## sodium osmium tantalum oxide (Na2OsTaO6) in #11
r2SCAN meta-GGA results
D_calc: 7.51 g/cm^3
decomposition energy (negative if stable): 6 meV per atom
cohesive energy E_c: 5.69 eV atom⁻¹
N(E_F): 0.06 per eV per atom